DFT results

Crystal	Symmetry	System	Theory	Result
ScCd₃AlO₆	R3m, No. 160	under an applied pressure of 4 GPa	DFT (LDA)	calculated energy band gap 0.69 eV
Cd₂Hg₄TeS₃Se₂	P1, No. 1	-	PET-OMAD-S (machine-learned potential)	volume 27.7 Å3/atom